Simulation summary

With r2SCAN, we obtain for HfPo7O16 (C2/c, No. 15) a G-modulus of 47 GPa and an elastic modulus of 106 GPa.
With r2SCAN+rVV10, we obtain for Ga3GeTe2 (R3m) a G-modulus of 16 GPa and an elastic modulus of 42 GPa.
Calculations on NaLi2P (Fm-3m, No. 225) with r2SCAN+rVV10 yield a G-modulus of 32 GPa and an elastic modulus of 77 GPa.
With r2SCAN, we obtain for Ga3Rh5O12 (C2/c, No. 15) a G-modulus of 69 GPa and an elastic modulus of 186 GPa.
Calculations on Cm7Mo7O30 (R-3, No. 148) with r2SCAN+U yield a G-modulus of 59 GPa and an elastic modulus of 154 GPa.
Calculations on Hf4MoN2 (I4/mmm, No. 139) with PBEsol yield a G-modulus of 99 GPa and an elastic modulus of 256 GPa.
Calculations on MoSe2 (P-6m2, No. 187) with r2SCAN+rVV10 yield a G-modulus of 33 GPa and an elastic modulus of 82 GPa.
Calculations on Ag2Ga2Te3Se (C2, No. 5) with r2SCAN+rVV10 yield a G-modulus of 17 GPa and an elastic modulus of 46 GPa.
Calculations on CuAu-type CuInS2 with r2SCAN yield a G-modulus of 27 GPa and an elastic modulus of 73 GPa.
Calculations on TiCrSi4 (F222, No. 22) with r2SCAN yield a G-modulus of 123 GPa and an elastic modulus of 283 GPa.
Calculations on Zr2CTe (R-3m, No. 166) with PBEsol yield a G-modulus of 86 GPa and an elastic modulus of 216 GPa.
Calculations on Cs2KFeF6 (Fm-3m) with r2SCAN yield a G-modulus of 20 GPa and an elastic modulus of 51 GPa.
Calculations on Fe5B2N2F10 (P21, No. 4) with r2SCAN+U yield a G-modulus of 33 GPa and an elastic modulus of 84 GPa.
With r2SCAN+rVV10, we obtain for zinc-blende GeC (F-43m, No. 216) a G-modulus of 162 GPa and an elastic modulus of 380 GPa.
Calculations on SnAs (Pnnm) with r2SCAN+rVV10 yield a G-modulus of 20 GPa and an elastic modulus of 50 GPa.
Calculations on FePd3 (Pmmn) with r2SCAN yield a G-modulus of 49 GPa and an elastic modulus of 135 GPa.
Calculations on Hg2VO3 (C2/m, No. 12) with r2SCAN yield a G-modulus of 11 GPa and an elastic modulus of 31 GPa.
With r2SCAN+U, we obtain for CuBO2 (I-42d, No. 122) a G-modulus of 92 GPa and an elastic modulus of 242 GPa.
Calculations on Zn2CrTa2O8 (P-1, No. 2) with r2SCAN+U yield a G-modulus of 49 GPa and an elastic modulus of 131 GPa.
Calculations on RhNbO4 (I41md) with r2SCAN yield a G-modulus of 89 GPa and an elastic modulus of 238 GPa.
Calculations on GaSi2Se (P-3m1, No. 164) with r2SCAN+rVV10 yield a G-modulus of 30 GPa.
Calculations on GaMoO3 (P63/mmc) with r2SCAN+U yield a G-modulus of 79 GPa and an elastic modulus of 210 GPa.
With r2SCAN, we obtain for ScHfC2 (R-3m, No. 166) a G-modulus of 127 GPa and an elastic modulus of 314 GPa.
With r2SCAN, we obtain for Na2Cd3SnO6 (Fddd, No. 70) a G-modulus of 56 GPa and an elastic modulus of 144 GPa.